Crystal; Space group; Case; Theory; Remark; Result
Al(111) (clean surface); -; "Ge atom (in GeH3; bonded to 3 H, and to Al of the surface) of the adsorbed product of the step GeH4 → GeH3* + H*, 0.91 nm⁻² coverage"; r²SCAN on r²SCAN+rVV10 geometries; the product may have lower forms; "atoms-in-molecules (AIM) charge on Ge in the ground state 0.44 e; Q_Bader of Ge (final state, incl. core-hole charge) 0.53 e; change in adsorbate Bader electron population from the ground state to the core-hole state (overestimates electron transfer) 0.54"
trigonal tungsten semicarbide; P3̄1m; Ge at an interstitial site (Geᵢ); r2SCAN; -; "Ge Bader charge -0.15 e; Ge magnetic moment 0 μ_B; relaxation volume 14.2 Å^3; closest Ge-C contact 2.23 Å; closest Ge-W contact 2.45 Å"
(2×1)-reconstructed Ge(100) surface with each dimer atom capped by one H; -; "surface Ge atom (bonded to 3 Ge, and to Al of the adsorbate; 0.1 Å above the adsorbate-free surface's top heavy atom) beside the adsorbed product of the step Ge-H* + AlMe2(OiPr) → Ge-AlMe(OiPr)* + CH4, 0.78 nm⁻² coverage"; r²SCAN on r²SCAN+rVV10 geometries; the product may have lower forms; "atoms-in-molecules (AIM) charge on Ge in the ground state -0.56 e; Q_Bader of Ge (final state, incl. core-hole charge) -0.78 e"